We ran GGA-PBE on Li2InGaO4 (space group P-6m2) and found that its mass per unit volume is 4.346 g/cm3, its mean nearest-neighbor separation is 1.863 angstrom, its a-axis lattice constant is 3.181 angstrom, its lattice constant c is 22.89 angstrom and its ⟨d⟩ from the Li site to its 2 NNs is 1.773 angstrom.
We ran r2SCAN meta-GGA on BaSr2Hf3O9 (space group P-3m1, #164) and found that its mass per unit volume is 7.821 g/cm3, its mean nearest-neighbor separation is 2.225 angstrom, its a-axis lattice constant is 5.835 angstrom, its lattice constant c is 7.143 angstrom and its ⟨d⟩ from the Hf site to its 6 NNs is 2.063 angstrom.
When MgNiO2 (space group R-3m) is calculated with GGA-PBE, the mass per unit volume is 5.057 g/cm3 and the mean nearest-neighbor separation is 2.110 angstrom.
When BaNaSi4 (space group P2/m, #10) is calculated with GGA-PBEsol, the mass per unit volume is 3.214 g/cm3, the mean nearest-neighbor separation is 2.626 angstrom, the a-axis lattice constant is 5.335 angstrom, the cell length b is 3.959 angstrom, the lattice constant c is 6.678 angstrom and the conventional unit cell angle β is 92.75 °.
When YLuO3 (space group P63/mmc, #194) is calculated with GGA-PBE, the mass per unit volume is 7.016 g/cm3, the mean nearest-neighbor separation is 2.185 angstrom, the a-axis lattice constant is 3.656 angstrom, the lattice constant c is 12.75 angstrom and the ⟨d⟩ from the Lu site to its 5 NNs is 2.139 angstrom.
Experiment gives HfB2 (P6/mmm) a density of 11.2 g/cm³ (hexagonal, theoretical density) and a = 3.14, c = 3.47 Å (C32). We ran GGA-PBE on AlB2-type HfB2 (space group P6/mmm) and found that its mass per unit volume is 11.12 g/cm3, its mean nearest-neighbor separation is 2.050 angstrom, its a-axis lattice constant is 3.146 angstrom, its lattice constant c is 3.485 angstrom and its ⟨d⟩ from the Hf site to its 12 NNs is 2.517 angstrom.
We ran GGA-PBEsol on CoPd2Ni (space group Cm, #8) and found that its mass per unit volume is 10.81 g/cm3, its mean nearest-neighbor separation is 2.527 angstrom, its a-axis lattice constant is 8.746 angstrom, its cell length b is 2.645 angstrom, its lattice constant c is 4.488 angstrom and its conventional unit cell angle β is 102.0 °.
We ran GGA-PBE on Hf2NbTiO8 (space group P-42m, #111) and found that its mass per unit volume is 7.975 g/cm3, its mean nearest-neighbor separation is 1.973 angstrom, its a-axis lattice constant is 5.096 angstrom, its lattice constant c is 5.017 angstrom and its ⟨d⟩ from the Nb site to its 8 NNs is 2.225 angstrom.
When Li4Ga4S3Se5 (space group P3m1, #156) is calculated with PBE+D3(BJ), the mass per unit volume is 4.038 g/cm3, the mean nearest-neighbor separation is 2.440 angstrom, the a-axis lattice constant is 3.778 angstrom, the lattice constant c is 26.54 angstrom and the ⟨d⟩ from the Li site to its 4 NNs is 2.424 angstrom.
We ran GGA-PBEsol on Ba2CaHf3O9 (space group Cmmm, #65) and found that its mass per unit volume is 7.816 g/cm3, its mean nearest-neighbor separation is 2.223 angstrom, its a-axis lattice constant is 5.849 angstrom, its cell length b is 17.49 angstrom, its lattice constant c is 4.130 angstrom and its ⟨d⟩ from the Hf site to its 6 NNs is 2.065 angstrom.
We ran rev-vdW-DF2 on CdSn3S4 (space group P4mm, #99) and found that its mass per unit volume is 4.991 g/cm3, its mean nearest-neighbor separation is 2.656 angstrom, its a-axis lattice constant is 7.045 angstrom, its lattice constant c is 4.001 angstrom and its ⟨d⟩ from the S site to its 4 NNs is 2.730 angstrom.
When CaSn2Sb2 (space group P-3m1) is calculated with GGA-PBEsol, the mass per unit volume is 5.591 g/cm3, the mean nearest-neighbor separation is 3.076 angstrom, the a-axis lattice constant is 5.255 angstrom, the lattice constant c is 6.471 angstrom and the ⟨d⟩ from the Sn site to its 4 NNs is 3.044 angstrom.
We ran GGA-PBE on CuInF4 (space group R-3m, #166) and found that its mass per unit volume is 5.462 g/cm3, its mean nearest-neighbor separation is 2.216 angstrom, its a-axis lattice constant is 3.854 angstrom, its lattice constant c is 18.03 angstrom and its ⟨d⟩ from the In site to its 8 NNs is 2.245 angstrom.
When Mg2CuZnO4 (space group P4mm, #99) is calculated with GGA-PBEsol, the mass per unit volume is 5.324 g/cm3, the mean nearest-neighbor separation is 2.092 angstrom, the a-axis lattice constant is 2.990 angstrom, the lattice constant c is 8.424 angstrom and the ⟨d⟩ from the Cu site to its 6 NNs is 2.111 angstrom.
When FeNi3Si8 (space group Cmmm, #65) is calculated with GGA-PBEsol, the mass per unit volume is 4.950 g/cm3, the mean nearest-neighbor separation is 2.292 angstrom, the a-axis lattice constant is 7.583 angstrom, the cell length b is 10.70 angstrom, the lattice constant c is 3.776 angstrom and the ⟨d⟩ from the Fe site to its 8 NNs is 2.281 angstrom.
We ran r2SCAN meta-GGA on Y3In4N7 (space group C2/m, #12) and found that its mass per unit volume is 7.230 g/cm3, its mean nearest-neighbor separation is 2.355 angstrom, its a-axis lattice constant is 14.82 angstrom, its cell length b is 3.390 angstrom, its lattice constant c is 8.156 angstrom and its conventional unit cell angle β is 112.5 °.